Formula & Case & Functional & Average bond length for the stretching mode [Å] \\
\hline
alpha-cristobalite SiO$_2$ (101) surface carrying 4.9 × 10¹⁴ single silanols/cm² & band of the O-H stretch of weakly hydrogen-bonded OH bonded to Si (the higher in wavenumber of 2 such; 2 modes per cell) at the reacting site before the step O-H* + InMe3 → O-InMe2* + CH4, 1.6 nm² cell & rev-vdW-DF2 & 0.976 \\